Calculated properties

β-Si3N4 [P63/m], Mg on Si's site next to O on N's site, in its lowest form at each charge / DD-r²SCAN (remark: not checked against measurements) / relaxation volume in charge state -1 with the Fermi level at the valence band maximum: 7.2 Å3 / V_rel (q = -1, EF = CBM): 5.0 Å3 / formation energy shift per percent of tensile biaxial (001) strain, q = -1, at EF = EV: -137 meV/% / rate of change of the formation energy with uniaxial-stress tensile strain along [100], q = -1, Fermi energy at the valence band edge, lowest value over orientations: -86 meV/% / maximum strain derivative of the defect formation energy over orientations, uniaxial tension along [100], charge state -1, Fermi level at the VBM: 2 meV/%
the aqueous conversion of [CoCl(OH)(H2O)4]⁺ (octahedral, singlet) to [CoCl(OH)(H2O)4]⁺ (octahedral, quintet) / ωB97M-V/SMD//B3LYP-D4 with 12 explicit outer waters and a learned potential's vibrations (remark: not checked against measurements; unsure by about 10 kJ/mol; a species may have a lower form) / ΔG°(25 °C): 23.0 kJ/mol
CO2* -> CO* + O* on δ-Ni2Si(100) with Ni termination, in the b < a < c setting / optB88-vdW//rev-vdW-DF2 (remark: the same calculation in rev-vdW-DF2 missed its lab check) / activation barrier relative to the adsorbed reactant: 0.45 eV / saddle-point energy with respect to the gaseous reactant: 0.07 eV
rearranged configuration of clean monoclinic HfO2(001) after Cl-for-O substitution (2.8 O nm⁻², 2 Cl per O), reaction O(surface) + 2 HCl(g) → 2 Cl(surface) + H2O(g), 1.05 nm² cell / RPBE//r²SCAN+rVV10 (remark: not checked against measurements; a rebuilt layer, which a real surface needn't reach) / average reaction energy from zero to this coverage: -1.08 eV / mean differential reaction energy over the coverage step from 0.9 per nm² to this coverage: -0.58 eV